DFT results

Task: estimate the HSE06 on r²SCAN geometries result for Sn-doped InAs (F-43m, 6.6×10²⁰ cm⁻³, 3.7% of In sites substituted) (non-SOC calculation, ordered array of charge-neutral dopants, undoped r2SCAN+rVV10 cell parameters) (remark: not checked against measurements).
Answer: free electrons per dopant 1 and calculated undoped band-gap energy E_g0 0.394 eV

Task: estimate the CCSD(T)//PBE0-D3(BJ) result for the gas-phase reaction InCl3 → InCl2 + Cl (remark: not checked against measurements).
Answer: bond dissociation enthalpy, ΔH_298 353.5 kJ/mol